Calculated properties

| formula | symmetry | method | result |
|---|---|---|---|
| MgMo$_2$CN$_2$ | #194 | DFT (PBEsol) | shear modulus 206 GPa; Young's modulus 500 GPa |
| Zr$_2$TiGeO$_8$ | #82 | DD-r2SCANH with spin-orbit coupling | calculated band gap 5.50 eV |